a shorted capacitor of polar (Pca21) Hf0.5Zr0.5O2 (001) between Mo(110) electrodes (8 cation planes thick, ordered alloy, bcc Mo strained to fit the film, abrupt single-domain model, polarization counted from cubic fluorite, with Ti in place of the metal of the electrode's first plane at its top interface, polarized away from the top interface, at the interface that the polarization points away from) was studied in r²SCAN+rVV10 (remark: not checked against measurements), where its distance between the film's outermost cation plane and the first electrode plane equals 2.82 Å, its intralayer buckling of the electrode's 1st layer equals 0.25 Å, its Bader charge per unit area of the electrode half nearer the interface equals 6.09 e/nm², its average Bader charge of the film's outermost O atoms equals -1.40 e and its furthest extent of the film's oxygen beyond its last cation layer towards the electrode equals 1.69 Å.

Within r²SCAN+rVV10, a shorted MFM stack of RuAl(110)/o-Hf0.5Zr0.5O2(001) (Pca21)/RuAl(110) (8 cation planes thick, ordered alloy, CsCl-type RuAl strained to fit the film, abrupt single-domain model, polarization counted from cubic fluorite, with 1/2 O removed and 1/2 N added for each outermost cation at its top interface, polarized away from the top interface, at the interface that the polarization points toward) (remark: not checked against measurements; the film reconstructed here) is found to have a distance between the film's outermost cation plane and the first electrode plane of 2.43 Å, an intralayer buckling of the electrode's 1st layer of 0.52 Å, a Bader charge per unit area of the electrode half nearer the interface of 0.52 e/nm², an average Bader charge of the film's outermost O atoms of -1.38 e and a furthest extent of the film's oxygen beyond its last cation layer towards the electrode of 0.91 Å.

a parallel-plate capacitor of wurtzite-type GaN(0001) with both V(110) plates grounded (8 cation planes thick, bcc V strained to fit the film, single domain, at the interface that the polarization points toward) was studied in r²SCAN+rVV10 (remark: not checked against measurements; an interface reacted; the film reconstructed here), where its distance between the film's outermost cation plane and the first electrode plane equals 2.33 Å, its intralayer buckling of the electrode's 1st layer equals 0.50 Å, its Bader charge per unit area of the electrode half nearer the interface equals 8.74 e/nm², its average Bader charge of the film's outermost N atoms equals -1.58 e and its furthest extent of the film's nitrogen beyond its last cation layer towards the electrode equals 2.36 Å.

a shorted capacitor of tetragonal (P4mm) PbTiO3 (001) between RuO2-ended SrRuO3(001) electrodes (17 cation planes thick, ending in PbO, cubic perovskite SrRuO3 strained to fit the film, abrupt single-domain model, with La in place of all the outermost cations at its top interface, polarized away from the top interface, reached by spontaneous reversal from the opposite polarity, at the interface that the polarization points away from) was studied in r²SCAN+rVV10 (remark: not checked against measurements; the film reconstructed here), where its distance between the film's outermost cation plane and the first electrode plane equals 1.99 Å, its intralayer buckling of the electrode's 1st layer equals 0.10 Å, its Bader charge per unit area of the electrode half nearer the interface equals -2.70 e/nm², its average Bader charge of the film's outermost O atoms equals -1.23 e and its furthest extent of the film's oxygen beyond its last cation layer towards the electrode equals 0.07 Å.

a shorted capacitor of polar (Pca21) Hf0.5Zr0.5O2 (001) on Ti-ended TiN(111) and under RuAl(110) (8 cation planes thick, ordered alloy, rock-salt TiN and CsCl-type RuAl strained to fit the film, abrupt single-domain model, polarization counted from cubic fluorite, polarized away from the top interface, at the interface that the polarization points toward) was studied in r²SCAN+rVV10 (remark: not checked against measurements; the film became distorted at an interface; the film reconstructed here), where its distance between the film's outermost cation plane and the first electrode plane equals 2.64 Å, its intralayer buckling of the electrode's 1st layer equals 0.18 Å, its Bader charge per unit area of the electrode half nearer the interface equals 5.94 e/nm², its average Bader charge of the film's outermost O atoms equals -1.41 e and its furthest extent of the film's oxygen beyond its last cation layer towards the electrode equals 1.56 Å.

Within r²SCAN+rVV10, a shorted capacitor of tetragonal (P4mm) BaTiO3 (001) on SrO-ended SrRuO3(001) and under Pd(001) (17 cation planes thick, ending in TiO2, cubic perovskite SrRuO3 and fcc Pd strained to fit the film, abrupt single-domain model, polarized away from the top interface, at the interface that the polarization points toward) (remark: not checked against measurements) is found to have a distance between the film's outermost cation plane and the first electrode plane of 1.87 Å, an intralayer buckling of the electrode's 1st layer of 0.11 Å, a Bader charge per unit area of the electrode half nearer the interface of 0.55 e/nm², an average Bader charge of the film's outermost O atoms of -1.32 e and a furthest extent of the film's oxygen beyond its last cation layer towards the electrode of -0.09 Å.

Within r²SCAN+rVV10, a shorted capacitor of polar (Pca21) HfO2 (001) between Mo(110) electrodes (8 cation planes thick, bcc Mo strained to fit the film, abrupt single-domain model, polarization counted from cubic fluorite, with 1/2 N added for each outermost cation at its top interface, polarized away from the top interface, at the interface that the polarization points toward) (remark: not checked against measurements) is found to have a distance between the film's outermost cation plane and the first electrode plane of 2.58 Å, an intralayer buckling of the electrode's 1st layer of 0.39 Å, a Bader charge per unit area of the electrode half nearer the interface of -0.27 e/nm², an average Bader charge of the film's outermost O atoms of -1.26 e and a furthest extent of the film's oxygen beyond its last cation layer towards the electrode of 0.85 Å.

FE KNbO3 (tetragonal, P4mm, (001) orientation) contacted on both sides by TiN(001) electrodes shorted together (16 cation planes thick, ending in NbO2 below and KO above, rock-salt TiN strained to fit the film, started as one domain, polarized toward the top interface, polarity named as it started, at the interface that the polarization points away from) was studied in r²SCAN+rVV10 (remark: not checked against measurements; the electrode is strained by up to 6.0%; the film split into two opposed domains, so its polarization and field are only means), where its distance between the film's outermost cation plane and the first electrode plane equals 2.33 Å, its intralayer buckling of the electrode's 1st layer equals 0.18 Å, its Bader charge per unit area of the electrode half nearer the interface equals 1.72 e/nm², its average Bader charge of the film's outermost O atoms equals -1.27 e and its furthest extent of the film's oxygen beyond its last cation layer towards the electrode equals 0.24 Å.